Simulation summary

compound & symmetry & system & experiment & method & remark & result \\
\hline
Ge2ClF5 & I4mm & - & - & evGW0@PBEsol & - & calculated smallest valence-to-conduction band gap at the same k-point 6.544 eV \\
SnPtS3Se & C2/m & - & - & DFT (PBEsol) & - & E_form -0.4 eV atom⁻¹ \\
CsRbAu2Te2Se4 & C2 & - & - & r2SCAN meta-GGA & - & lowest zone-center optical phonon frequency (negative if imaginary) 14.02 1/cm; one-third of the trace of the high-frequency dielectric tensor 6.477; direction-averaged n(0) 2.545 \\
Co4NiPtGa6 & I4/mmm & at 10 GPa & - & DFT (PBEsol) & - & density of states within about 0.4 eV of the Fermi energy 0.406 states/eV per atom \\
NaInSeTe & I212121 & - & - & r2SCAN meta-GGA & - & polycrystalline transverse sound velocity 1.299 km/s; Debye temperature ΘD from the average sound velocity 134.5 K \\
Cu3Au-type VPt3 & - & -3% uniaxial strain along [001] & unstrained VPt3 (phase not stated): ordered moment 1 μB (for V, 1.7 K, atomically ordered) & WC & - & density of states within about 0.2 eV of the Fermi energy 1.091 states/eV per atom; mean Fermi velocity ⟨vF⟩ 2.475 10⁵ m/s; spin polarization near the Fermi level 73.67 %; maximum spin magnetic moment on a single atom 1.407 μB \\
Bi3Sb3WO12 & R3 & - & - & r2SCAN meta-GGA & - & one-third of the trace of the high-frequency dielectric tensor 5.362; direction-averaged n(0) 2.316; ne − no 0.089 \\
Nb3Pd2 & I4/mmm & - & - & HSEsol & without LO-TO splitting & highest-frequency Γ mode without LO–TO splitting 249 1/cm \\